First-principles data

formula & method & remark & ΔE$_{r}$ (each adsorbed species calculated separately) [eV] \\
\hline
cyclo[CH(SiCl$_{2}$)CHCHCHCH]* -> cyclo[CH(SiCl)CHCHCHCH]* + Cl* on Si-terminated NiSi$_{2}$(111) & optB88-vdW//rev-vdW-DF2 & not checked against measurements & 0.19 \\
the reaction CCHCHCCHC* → CCHCHC* + CHC* on Si-terminated C49-TiSi2(021) (axes a < c < b) & RPBE//rev-vdW-DF2 & not checked against measurements & 0.43 \\